When gaseous RhCp(CO)(py) (name: carbonyl(cyclopentadienyl)(pyridine)rhodium) is calculated with ωB97M-V//ωB97X-D3(BJ), the C 2p weight in the excess-electron MO of the relaxed anion is 69 %, the N 2p weight in the excess-electron MO of the relaxed anion is 26 % and the root-mean-square orbital radius r$_{rms}$ of the excess electron (relaxed anion) is 2.1 Å.
We ran ωB97M-V//ωB97X-D3(BJ) on gaseous W(CO)4(SMe2) (name: tetracarbonyl(dimethyl sulfide)tungsten) and found that its C 2p weight in the excess-electron MO of the relaxed anion is 41 %, its W 5d weight in the excess-electron MO of the relaxed anion is 24 %, its O 2p weight in the excess-electron MO of the relaxed anion is 16 %, its C 2s weight in the excess-electron MO of the relaxed anion is 4 %, its contribution from outside the free atoms' occupied shells to the extra electron's orbital in the optimised anion is 10 % and its root-mean-square orbital radius r$_{rms}$ of the excess electron (relaxed anion) is 2.2 Å.
We ran ωB97M-V//ωB97X-D3(BJ) on gaseous c-C5F8 (name: octafluorocyclopentene) and found that its C 2p weight in the excess-electron MO of the relaxed anion is 68 %, its F 2p weight in the excess-electron MO of the relaxed anion is 15 %, its C 2s weight in the excess-electron MO of the relaxed anion is 10 %, its contribution from outside the free atoms' occupied shells to the extra electron's orbital in the optimised anion is 7 % and its root-mean-square orbital radius r$_{rms}$ of the excess electron (relaxed anion) is 1.7 Å.
When gaseous ZnMe2(py) (name: dimethyl(pyridine)zinc) is calculated with ωB97M-V//ωB97X-D3(BJ), the C 2p weight in the excess-electron MO of the relaxed anion is 70 %, the N 2p weight in the excess-electron MO of the relaxed anion is 25 %, the contribution from outside the free atoms' occupied shells to the extra electron's orbital in the optimised anion is 5 % and the root-mean-square orbital radius r$_{rms}$ of the excess electron (relaxed anion) is 2.0 Å.
We ran ωB97M-V//ωB97X-D3(BJ) on gaseous AlCl2(Me-amd) (name: dichloro(N,N'-dimethylacetamidinato)aluminium) (remark: the ion is at best metastable) and found that its C 2p weight in the excess-electron MO of the relaxed anion is 44 %, its N 2p weight in the excess-electron MO of the relaxed anion is 26 %, its H 1s weight in the excess-electron MO of the relaxed anion is 10 %, its C 2s weight in the excess-electron MO of the relaxed anion is 5 %, its Al 3p weight in the excess-electron MO of the relaxed anion is 5 % and its contribution from outside the free atoms' occupied shells to the extra electron's orbital in the optimised anion is 7 %.
We ran ωB97M-V//ωB97X-D3(BJ) on gaseous BCl2(acac) (name: (acetylacetonato)dichloroborane) and found that its C 2p weight in the excess-electron MO of the relaxed anion is 68 %, its O 2p weight in the excess-electron MO of the relaxed anion is 19 %, its H 1s weight in the excess-electron MO of the relaxed anion is 9 %, its contribution from outside the free atoms' occupied shells to the extra electron's orbital in the optimised anion is 4 % and its root-mean-square orbital radius r$_{rms}$ of the excess electron (relaxed anion) is 2.0 Å.
When gaseous RhH(CO)3 (name: tricarbonylhydridorhodium) is calculated with ωB97M-V//ωB97X-D3(BJ), the C 2p weight in the excess-electron MO of the relaxed anion is 33 %, the Rh 4d weight in the excess-electron MO of the relaxed anion is 22 %, the H 1s weight in the excess-electron MO of the relaxed anion is 20 %, the O 2p weight in the excess-electron MO of the relaxed anion is 13 %, the Rh 5s weight in the excess-electron MO of the relaxed anion is 4 % and the contribution from outside the free atoms' occupied shells to the extra electron's orbital in the optimised anion is 6 %.
We ran ωB97M-V//ωB97X-D3(BJ) on gaseous Rh(SiH3)(CO)3 (name: tricarbonyl(silyl)rhodium) and found that its C 2p weight in the excess-electron MO of the relaxed anion is 30 %, its Si 3p weight in the excess-electron MO of the relaxed anion is 18 %, its Rh 4d weight in the excess-electron MO of the relaxed anion is 17 %, its O 2p weight in the excess-electron MO of the relaxed anion is 13 %, its Rh 5s weight in the excess-electron MO of the relaxed anion is 7 % and its Si 3s weight in the excess-electron MO of the relaxed anion is 6 %.
We ran ωB97M-V//ωB97X-D3(BJ) on gaseous Mo(CO)6 (name: hexacarbonylmolybdenum) and found that its C 2p weight in the excess-electron MO of the relaxed anion is 54 %, its O 2p weight in the excess-electron MO of the relaxed anion is 26 %, its Mo 4d weight in the excess-electron MO of the relaxed anion is 8 %, its C 2s weight in the excess-electron MO of the relaxed anion is 5 %, its contribution from outside the free atoms' occupied shells to the extra electron's orbital in the optimised anion is 6 % and its root-mean-square orbital radius r$_{rms}$ of the excess electron (relaxed anion) is 2.3 Å.
We ran ωB97M-V//ωB97X-D3(BJ) on gaseous Mg(thd)2 (name: bis(2,2,6,6-tetramethyl-3,5-heptanedionato)magnesium) and found that its C 2p weight in the excess-electron MO of the relaxed anion is 70 %, its O 2p weight in the excess-electron MO of the relaxed anion is 23 %, its contribution from outside the free atoms' occupied shells to the extra electron's orbital in the optimised anion is 4 % and its root-mean-square orbital radius r$_{rms}$ of the excess electron (relaxed anion) is 2.1 Å.
We ran ωB97M-V//ωB97X-D3(BJ) on gaseous CuH(vtms) (name: hydrido(vinyltrimethylsilane)copper) and found that its C 2p weight in the excess-electron MO of the relaxed anion is 72 %, its Cu 3d weight in the excess-electron MO of the relaxed anion is 9 %, its contribution from outside the free atoms' occupied shells to the extra electron's orbital in the optimised anion is 10 % and its root-mean-square orbital radius r$_{rms}$ of the excess electron (relaxed anion) is 2.0 Å.
When gaseous BMe2(O2CH) (name: (formato)dimethylborane) is calculated with ωB97M-V//ωB97X-D3(BJ) (remark: the ion is at best metastable), the C 2p weight in the excess-electron MO of the relaxed anion is 51 %, the O 2p weight in the excess-electron MO of the relaxed anion is 33 %, the C 2s weight in the excess-electron MO of the relaxed anion is 7 %, the H 1s weight in the excess-electron MO of the relaxed anion is 5 % and the root-mean-square orbital radius r$_{rms}$ of the excess electron (relaxed anion) is 1.6 Å.
When gaseous AlBr3(C2H4) (name: tribromo(ethylene)aluminium) is calculated with ωB97M-V//ωB97X-D3(BJ), the C 2p weight in the excess-electron MO of the relaxed anion is 83 %, the Br 4p weight in the excess-electron MO of the relaxed anion is 5 % and the root-mean-square orbital radius r$_{rms}$ of the excess electron (relaxed anion) is 1.8 Å.
We ran ωB97M-V//ωB97X-D3(BJ) on gaseous AlF3(NCMe) (name: (acetonitrile)trifluoroaluminium) and found that its C 2p weight in the excess-electron MO of the relaxed anion is 37 %, its N 2p weight in the excess-electron MO of the relaxed anion is 36 %, its C 2s weight in the excess-electron MO of the relaxed anion is 12 %, its H 1s weight in the excess-electron MO of the relaxed anion is 5 %, its contribution from outside the free atoms' occupied shells to the extra electron's orbital in the optimised anion is 7 % and its root-mean-square orbital radius r$_{rms}$ of the excess electron (relaxed anion) is 1.7 Å.
When gaseous CuCl(CNMe) (name: chloro(methyl isocyanide)copper) is calculated with ωB97M-V//ωB97X-D3(BJ), the C 2p weight in the excess-electron MO of the relaxed anion is 66 %, the N 2p weight in the excess-electron MO of the relaxed anion is 11 %, the Cu 3d weight in the excess-electron MO of the relaxed anion is 5 %, the contribution from outside the free atoms' occupied shells to the extra electron's orbital in the optimised anion is 7 % and the root-mean-square orbital radius r$_{rms}$ of the excess electron (relaxed anion) is 2.0 Å.